LDA predicts that a sheet of δ-GaSe [P63mc] (3 layers) has an E_vac − E_VBM of 5.32 eV. As measured, GaSe (phase not stated) has an ionisation energy of 5.4 eV.
PET-OMAD-S+D3(BJ) (machine-learned potential) predicts that a freestanding sheet of CdI2-type HfS2 (1 monolayer) has a cleavage energy of 0.65 J m⁻².
PBE predicts that the CoCu (11-20) surface [R-3m, no. 166] (5.0 Å thick layer) has a specific surface energy of 1.95 J m⁻².
PBEsol gives a freestanding sheet of CdBrI [P3m1, no. 156] (4L) a calculated smallest direct gap of 1.542 eV.